First-principles data

- clean (110) surface of molybdenum, Cl atom (in Cl3OW; bonded to W) of reacted WOCl4 (split into Cl3OW (on Mo) and Cl (on Mo)), surface coverage 0.89 nm⁻²: PBEsol ΔSCF on r²SCAN+rVV10 geometries (remark: not checked against measurements; other products may be lower) core-level Cl 2p3/2 binding-energy shift (relative to Cl bonded to W in gaseous WOCl4, after adding the adsorbate-free surface's work function) -2.69 eV
- dinickel silicide (Ni2Si) (Pnma, #62), Cd diffusion by exchange with a vacancy, Ni-site species + V_Ni pair, cell setting with b < a < c: RPBE on r²SCAN geometries (remark: not checked against measurements) solute-vacancy binding energy (positive if they attract) 0.33 eV
- an O vacancy holding one H in amorphous In-Hf-Zn oxide (In:Hf:Zn = 3:1:2), Fermi level at the conduction band minimum, against ½O2 and ½H2: HSE06 hybrid DFT (remark: a learned potential made the glass; not checked against measurements; some of its traps are shallow in r2SCAN, and may ionise in a larger cell; at some sites another trap is over 1 eV lower) standard deviation over sites of the formation energy (charge -1) 0.80 eV
- t-ZrO2 (101) slab in vacuum (P42/nmc, 6 cation layers), indexed on a 3.6 × 3.6 × 5.2 Å cell, bare, doped with 1 N for O and 1 F for O per 45 Å² cell, dopants in the middle layers: LDA on r²SCAN+rVV10 geometries (remark: not checked against measurements) solution energy (taking up HF and NH3 and giving off H2O) 1.799 eV per N, magnitude of the change on doping in the vacuum-level step 0.17 eV
- α-cristobalite SiO2(101) slab bearing 4.9 single silanols (≡Si-OH) per square nanometer of surface, band of the C-C stretch of CH3 bonded to C (mixed with the rock of CH3 bonded to C; the higher in wavenumber of 2 such; 3 modes per cell) at the reacting site after the step O-H* + Hf(OiPr)4 → O-Hf(OiPr)3* + iPrOH, in-plane cell area of 1.6 nm²: rev-vdW-DF2 (remark: the product may have lower forms) mean length of the stretching bonds 1.524 Å
- the reaction Si3H8* → SiH3SiHSiH3* + H* on Co/Si-terminated CoSi(100) precovered with 13.7 Si per nm², 1.17 nm² cell: harmonic transition-state theory on optB88-vdW//rev-vdW-DF2 (remark: the same calculation in rev-vdW-DF2 missed its lab check on clean surfaces' barriers) log10 of the forward rate constant in s⁻¹ (200 °C) 7.3, log10 of the forward rate constant in s⁻¹ (300 °C) 8.2, log10 of the forward rate constant in s⁻¹ (400 °C) 8.8, log10 of the backward rate constant in s⁻¹ (300 °C, per site at unit coverages) -1.0, log10 of the reaction probability per collision from the gas (300 °C) -2.7
- amorphous In-Ga-Zn oxide (In:Ga:Zn = 3:2:1), In atom (bonded to 5 O; to 6 O without the defect; 3.96 Å from the defect) at an O vacancy (charge 0; the missing O was bonded to 4 In; nearest metals In at 1.7 Å, In at 2.1 Å, In at 2.1 Å, In at 2.3 Å and Ga at 3.3 Å): r2SCAN meta-GGA (remark: such values missed their lab check, which had only other elements; a learned potential made the glass) quadrupole coupling C_Q of ¹¹⁵In 248 MHz, field-gradient asymmetry η 0.41
- bare GaAs(110), C atom (bonded to H, 2 C and Co; one of 5 alike) of intact adsorbed CoCp(CO)2, coverage 0.74 per nm²: r²SCAN on r²SCAN+rVV10 geometries Bader charge of C (ground state) -0.09 e, range of the initial-state C 1s shifts over the like atoms (highest less lowest) 0.32 eV
- non-crystalline In-Ga oxide of metal composition In:Ga = 1:5, O atom (of a hydroxyl; neighbours Ga at 1.87 Å (which has 4 O), Ga at 2.06 Å (5 O); H at 0.972 Å; 0.97 Å from the defect) at interstitial H (charge +1; as a hydroxyl; nearest metals Ga at 2.4 Å, Ga at 2.5 Å, Ga at 2.6 Å, Ga at 2.8 Å and Ga at 3.1 Å): r²SCAN ΔSCF (remark: a learned potential made the glass; includes a lasting rearrangement of the glass; without the cell's charged background, about 0.2 eV higher per unit of positive charge) core-level O 1s binding-energy shift (relative to its element's mean in the defect-free film) 1.05 eV
- Si2Cl6 adsorbed on Si-terminated NiSi2(111) precovered with 15.6 Ni per nm², 1.15 nm² cell: r²SCAN+rVV10//rev-vdW-DF2 (remark: the same calculation in rev-vdW-DF2 missed its lab check on clean surfaces; it binds differently on the clean surface) change in adsorption energy from the clean surface (positive if weaker) -0.80 eV
- interstitial Na in amorphous Mo2C, relaxed from the largest voids, site-averaged: r2SCAN meta-GGA (remark: a learned potential made the glass) Bader charge of Na (at the easiest hop's saddle) 0.72 e, Bader volume of Na (at the easiest hop's saddle) 6.4 Å³, magnetic moment of Na (at the easiest hop's saddle) 0 μB, distance from Na to its nearest atom (at the easiest hop's saddle) 2.28 Å
- MeOH adsorbed on GaN(10-10), with one OH on each top Ga and one H on each top N, non-dissociative adsorption, θ = 1.01 nm⁻²: rev-vdW-DF2//r²SCAN+rVV10 (remark: not checked against measurements) adsorption energy (negative if bound) -0.70 eV